First-principles data

[r2SCAN+rVV10] potassium yttrium tin bromide KYSnBr₆ (No. 163): formation enthalpy = -1.66 eV atom⁻¹
[r2SCAN+rVV10] rubidium yttrium titanium sulfide RbYTiS₄ (No. 11): formation enthalpy = -1.86 eV atom⁻¹
[r²SCAN] yttrium ruthenium copper germanide YRuCuGe₂ (No. 119): formation enthalpy = -0.53 eV atom⁻¹
[r2SCAN+U] KPuSnF6 (P3): formation enthalpy = -3.33 eV atom⁻¹
[r²SCAN] Ti3Si (Cmcm): formation enthalpy = -0.49 eV atom⁻¹
[r2SCAN+rVV10] yttrium vanadium selenide YVSe₄ (No. 2): formation enthalpy = -1.24 eV atom⁻¹
[r²SCAN] Mn4Pd5Ag (Pmmm): formation enthalpy = -0.47 eV atom⁻¹
[r²SCAN] intermetallic Zr₆Ni₁₆Al₇ (No. 225): formation enthalpy = -0.62 eV atom⁻¹
[r²SCAN] PdAg6Zn10 (P-31m): formation enthalpy = -0.03 eV atom⁻¹
[r²SCAN] barium neptunium americium oxide Ba₂NpAmO₆ (No. 225): formation enthalpy = -3.22 eV atom⁻¹
[r²SCAN] Sr2Pt (Fm-3m): formation enthalpy = -0.71 eV atom⁻¹
[r²SCAN] intermetallic HfPd₄In₃ (No. 139): formation enthalpy = -0.66 eV atom⁻¹
[r²SCAN] Sr2Ni2Au (Immm): formation enthalpy = -0.22 eV atom⁻¹
[r2SCAN+rVV10] TaVCSe₂ (No. 156): formation enthalpy = -0.82 eV atom⁻¹
[r2SCAN+rVV10] Y₆Bi₂Sb₃Te (No. 12): formation enthalpy = -1.37 eV atom⁻¹
[r2SCAN+U] silver copper nickel fluoride Ag₂CuNiF₆ (No. 14): formation enthalpy = -1.72 eV atom⁻¹
[r2SCAN+rVV10] sodium cerium plutonium telluride Na₂CePuTe₄ (No. 10): formation enthalpy = -1.47 eV atom⁻¹
[r2SCAN+U] AgFeGe₂O₆ (No. 15): formation enthalpy = -1.59 eV atom⁻¹
[r2SCAN+rVV10] RbAgPuTe3 (Cmcm): formation enthalpy = -1.01 eV atom⁻¹
[r2SCAN+U] Sr2GdUO6 (Fm-3m): formation enthalpy = -3.40 eV atom⁻¹
[r²SCAN] intermetallic CaLa₂Pd₉ (No. 123): formation enthalpy = -0.72 eV atom⁻¹
[r²SCAN] intermetallic BaAu₂Ga₂ (No. 129): formation enthalpy = -0.63 eV atom⁻¹
[r²SCAN] Sc₅Sb₂As (No. 62): formation enthalpy = -1.09 eV atom⁻¹
[r²SCAN] hafnium nickel antimonide Hf₂Ni₉Sb (No. 123): formation enthalpy = -0.35 eV atom⁻¹